Within LAK with a full core hole on r2SCAN geometries, an O atom (neighbours Ga at 1.81 Å (which has 4 O), Ga at 1.85 Å (4 O), In at 2.08 Å (5 O)) in amorphous InGaZnO4 with a low mass density of 5.24 g cm⁻³ (quenched structure 5, no defects, broadening of 1 eV, energy axis shifted so the ZnO peak matches experiment) (remark: such values missed their lab check; a learned potential made the glass) is found to have an onset of the O K-edge absorption (where the cross-section reaches 0.25 Mb) of 532.65 eV, a centroid of the O K-edge absorption (over 528 to 548 eV) of 538.72 eV, a peak energy of the O K-edge absorption (1st of 3 peaks) of 534.4 eV, a peak energy of the O K-edge absorption (2nd of 3 peaks) of 537.7 eV and a peak energy of the O K-edge absorption (3rd of 3 peaks) of 543.4 eV.